DFT results

## CaIr2O6 (space group P-31m)
r²SCAN results
mass density: 7.46 g/cm³
formation energy with respect to competing phases: 15 meV/atom
atomization energy per atom: 5.11 eV per atom

## Ta36SnSi17C18 (space group P-6m2)
r²SCAN results
mass density: 12.22 g/cm³
formation energy with respect to competing phases: 85 meV/atom
atomization energy per atom: 7.58 eV per atom
DOS(E_F): 0.29 per eV per atom

## Zn5Ga10Ge5As6P14 (space group P1)
r²SCAN results
mass density: 4.53 g/cm³
formation energy with respect to competing phases: 7 meV/atom
atomization energy per atom: 3.38 eV per atom

## NiAs-type MgTe
SCAN results
mass density: 4.83 g/cm³
observed: MgTe (hexagonal, P63mc): density = 3.86 g/cm³

## OsGa2 (space group I4/mmm)
r²SCAN results
mass density: 12.97 g/cm³
atomization energy per atom: 4.77 eV per atom
DOS(E_F): 0.014 per eV per atom

## Fe3O3(AsO4) (space group R3m)
r²SCAN results
mass density: 4.45 g/cm³
formation energy with respect to competing phases: 20 meV/atom
atomization energy per atom: 4.88 eV per atom

## GaAl5O9 (space group P-3)
r²SCAN results
mass density: 4.44 g/cm³
formation energy with respect to competing phases: 9 meV/atom
atomization energy per atom: 6.19 eV per atom

## CsPtGa4Ge2 (space group P4/mmm)
r2SCAN+rVV10 results
mass density: 6.83 g/cm³
formation energy with respect to competing phases: 35 meV/atom
atomization energy per atom: 3.71 eV per atom
DOS(E_F): 0.30 per eV per atom

## Sm2BiSb (space group P63mc), no spin
r²SCAN results
mass density: 8.07 g/cm³
DOS(E_F): 0.13 per eV per atom

## Ca4Pt3TiO12 (space group R-3)
r²SCAN results
mass density: 6.50 g/cm³
formation energy with respect to competing phases: 85 meV/atom
atomization energy per atom: 5.33 eV per atom

## NaCu3Ti2Ta2O12 (space group Pn-3)
r²SCAN results
mass density: 6.86 g/cm³
formation energy with respect to competing phases: 30 meV/atom
atomization energy per atom: 6.04 eV per atom
DOS(E_F): 0.27 per eV per atom

## Th2CAs (space group Fd-3m)
r2SCAN+rVV10 results
mass density: 9.97 g/cm³
formation energy with respect to competing phases: 7 meV/atom
atomization energy per atom: 6.88 eV per atom
DOS(E_F): 0.34 per eV per atom

## Ga3O4F (space group P-3)
r2SCAN+rVV10 results
mass density: 6.03 g/cm³
formation energy with respect to competing phases: 24 meV/atom
atomization energy per atom: 4.89 eV per atom

## TaAgAl (space group P2/m)
r²SCAN results
mass density: 10.41 g/cm³
formation energy with respect to competing phases: 97 meV/atom
atomization energy per atom: 4.93 eV per atom
DOS(E_F): 0.45 per eV per atom

## K4Na4Mg7CdH24 (space group C2/m)
r²SCAN results
mass density: 1.90 g/cm³
atomization energy per atom: 2.20 eV per atom

## KAg2Se2 (space group I4/mmm)
r²SCAN results
mass density: 5.54 g/cm³
formation energy with respect to competing phases: 40 meV/atom
DOS(E_F): 0.70 per eV per atom